Calculated properties

With TASK, we obtain for LiIBr2 [P63/mmc] (+2% uniaxial strain along [1-100], other dimensions held) a calculated band gap of 1.51 eV.